DFT results

## EtSH adsorbed on bare Cu(111), coverage 1.14 per nm², intact
r2SCAN+rVV10 results
shortest bond from adsorbate S to surface Cu: 2.32 Å
largest change in S-C bond length on adsorption: 0.019 Å